Q: What does r2SCAN meta-GGA give for trigonal W4Mo2C3Si3 (P3m1)?
A: The electronic density of states near the Fermi level (within about 0.4 eV) is 0.399 states/eV per atom.

Task: estimate the PET-OMat-S (machine-learned potential) result for RbInTe2 (I4/mcm).
Answer: lattice thermal conductivity (κxx + κyy + κzz)/3 at 300 K 0.788 W m-1 K-1, lattice thermal conductivity perpendicular to the c axis at 300 K 0.374 W m-1 K-1, lattice thermal conductivity κL along c at 300 K 1.617 W m-1 K-1 and average lattice thermal conductivity of the isotopically pure crystal at 300 K 0.793 W m-1 K-1